Q: What does HSE give for trigonal KNaCu2Se2 [P-3m1]?
A: The length of lattice vector a is 4.170 Å, the c-axis length is 8.920 Å, the ρ is 4.292 g cm⁻³, the average distance from each atom to its closest neighbor is 2.694 Å, the shortest Na–X distance (X in the first shell) is 3.117 Å and the longest center-to-vertex distance in the Na coordination polyhedron is 3.155 Å.

Q: What does r²SCAN give for cubic ordered ZnS0.25Se0.75 [P-43m]?
A: The length of lattice vector a is 5.596 Å, the ρ is 5.028 g cm⁻³ and the average distance from each atom to its closest neighbor is 2.391 Å.

Q: What does r²SCAN give for TiRh3 [Pm-3m] (-1.5% uniaxial strain along [111])?
A: The length of lattice vector a is 3.810 Å, the ρ is 10.71 g cm⁻³, the average distance from each atom to its closest neighbor is 2.678 Å, the shortest Ti–X distance (X in the first shell) is 2.678 Å, the longest center-to-vertex distance in the Ti coordination polyhedron is 2.710 Å and the mean strain normal to the load axis is 0.330 %.
In the lab, unstrained TiRh3 (AuCu3 type, Pm-3m) shows a = 3.845 Å. In the lab, unstrained TiRh3 (Pm-3m) shows a density of 10.51 g/cm³.

Task: estimate the r²SCAN result for orthorhombic RuIrO4 [Cmmm].
Answer: length of lattice vector a 6.336 Å, unit-cell parameter b 6.340 Å, c-axis length 3.137 Å, ρ 9.417 g cm⁻³ and average distance from each atom to its closest neighbor 1.948 Å